Computed values

GaInK2SeS3 (001) [C2/c] was studied in DFT-r2SCAN, where its surface energy equals 0.26 J/m².